Compound; Symmetry; System; Theory; Result
Mg2SnS3O; #8; +3.6% shear strain between [001] and [010]; r²SCAN; softest optical mode frequency at q = 0 (negative if unstable) 85.21 cm-1
In2PdNi; #123; on the lattice of Mg2PdNi; PBEsol; softest optical mode frequency at q = 0 (negative if unstable) 94.78 cm-1
SnSTe; #166; -; r²SCAN+D3(BJ); softest optical mode frequency at q = 0 (negative if unstable) 23.69 cm-1
In2Al5P7; #119; -; r²SCAN; "softest optical mode frequency at q = 0 (negative if unstable) 56.35 cm-1; Tr(κL)/3 at 300 K 30.90 W/m-K; κL perpendicular to c at 300 K 39.98 W/m-K; Tr(κL)/3 at 300 K with zero isotopic mass variance 30.95 W/m-K"